First-principles data

GGA-PBEsol predicts that GaAlO₃ [R3, #146] (remark: doubtful: it includes the strain energy of another functional's geometry) has an energy difference ΔE with respect to the R32 ordered configuration of -1.020 meV/atom.
GGA-PBEsol gives ScLuO₃ [R-3, #148] (remark: doubtful: it includes the strain energy of another functional's geometry) an energy difference ΔE with respect to the R32 ordered configuration of -4.955 meV/atom.